DFT results

| Formula | Space group | Case | Functional | Remark | Average nearest-neighbor distance [Å] | Film thickness measured between the outermost atomic centers [Å] | Closest atom–atom distance [Å] |
|---|---|---|---|---|---|---|---|
| Fe | Fm-3m | (111) surface, 7.9 Å film | DFT-PBEsol | doubtful | 2.333 | 5.775 | 2.333 |
| Ru2Pt | Immm | (001) surface, 16.3 Å film | DFT-PBEsol | - | 2.627 | 14.62 | 2.595 |
| yttrium orthoscandate (11-20) surface | P3m1, #156 | film thickness 7.1 Å | DFT-PBE | - | 2.070 | 5.634 | 2.004 |
| hafnium monosilicide (10-10) surface | P63/mmc, #194 | film thickness 15.9 Å | DFT-PBEsol | - | 2.669 | 14.68 | 2.638 |